Computed values

Q: What does hybrid DFT (HSE06) give for a near-interfacial O vacancy in the HfO2/GaAs(001) heterostructure (Ga-terminated substrate) (0.4 Å into the amorphous HfO2 from interface 2, the lower cation-terminated (001) face of GaAs against HfO2, at a site bonded to 2 Ga + 1 Hf) (remark: one site in one model; this method missed its lab check)?
A: The isotropic 69Ga hyperfine parameter at the most spin-polarized atom in charge state -1 is 856.8 MHz.

Q: What does hybrid DFT (HSE06) give for an N vacancy near the interface of SiO2 on GaN(1-100) (1.7 Å into the GaN from interface 1, at a site bonded to 4 Ga) (remark: one site in one model; the defect moves or rebonds away from this site; its rebonding leaves an atom further out short of a bond; this method missed its lab check)?
A: The isotropic 69Ga hyperfine parameter at the most spin-polarized atom in charge state +2 is 1108.1 MHz.